Computed values

When a sheet of Si2Te2I (space group P-1) (2 layers) is calculated with HSE06+D3, the calculated band gap is 2.12 eV.